First-principles data

compound; case; theory; remark; energy of the transition state relative to the gas-phase reactant [eV]
the reaction CO* → C* + O* on Mo(110) precovered with 10.7 O per nm²; 1.12 nm² cell; rev-vdW-DF2; "this method missed its lab check on clean surfaces' barriers; the layer has a lower arrangement that the search missed; the layer rearranges into a higher form than its reference, and a lower one may exist; any barrier to entering the layer is left out"; -0.59